{"formula": "aluminum arsenide", "case": "As_Al, charge 0, atom: As with 4 As at 2.59 to 2.61 Å, part of the defect", "xc": "r²SCAN ΔSCF", "remark": "such values missed their lab check", "initial-state term of ΔE_B(As 3d) (defective minus perfect crystal) [eV]": 1.36}